Computed values

U2PaO6 (#71); r2SCAN+U; atomic volume 13.7 Å3/atom
Ti2Co2Cu2GaAl (P-4m2); r2SCAN; atomic volume 12.9 Å3/atom
Ag2SrGeTe4 (#23); r2SCAN+rVV10; atomic volume 30.4 Å3/atom
InK3Si2O7 (#194); r2SCAN; atomic volume 14.7 Å3/atom
PuPb2RbBr8 (#10); r2SCAN+rVV10; atomic volume 37.4 Å3/atom
Rh2ZrHfLi2Ge2 (#115); r2SCAN; atomic volume 14.9 Å3/atom
OsO3F2 (#14); r2SCAN+rVV10; atomic volume 12.7 Å3/atom
CsRbMoS4 (P21/m); r2SCAN+rVV10; atomic volume 31.2 Å3/atom
KFe2O4(O2) (P-1); r2SCAN+U; atomic volume 12.5 Å3/atom
AlGaCaSr (#38); r2SCAN; atomic volume 30.1 Å3/atom
GaCu2CaGe (#44); r2SCAN; atomic volume 17.4 Å3/atom
Ca3SbP (#59); r2SCAN+rVV10; atomic volume 28.6 Å3/atom
TlCuUTe4 (P21/m); r2SCAN+rVV10; atomic volume 29.9 Å3/atom
Y3AgSnS7 (P63); r2SCAN; atomic volume 21.6 Å3/atom
RbTl2ClF2 (P21/m); r2SCAN+rVV10; atomic volume 25.9 Å3/atom
Ce3Cs2S6 (#12); r2SCAN+rVV10; atomic volume 33.3 Å3/atom